Simulation summary

We ran RPBE on PBEsol geometries on gold replacing aluminum at the pure edge (1/2)⟨110⟩ dislocation in cubic Al (space group Fm-3m) (b = 1/2⟨110⟩, line direction ⟨112⟩, slip plane (111), defect spacing of 9.8 Å along the line) (remark: the same calculation in r2SCAN missed its lab check) and found that its defect–dislocation interaction energy, with attraction counted as positive is 0.12 eV. When one F atom replacing one O atom in amorphous In-Ga-Zn oxide (In:Ga:Zn atomic ratio 1:3:6) (where the host O had bonds of 1.87 Å to Ga and 1.97, 2.05 and 2.05 Å to Zn, Fermi level at the bottom of the conduction band, with respect to 1/2 F2 and 1/2 O2) is calculated with HSE06 (remark: a learned potential made the glass; not checked against measurements; one site in one model; the ion has left its site, so it's more like an interstitial near a neutral vacancy; includes a lasting rearrangement of the glass), the E^f (q = -1) is 0.83 eV.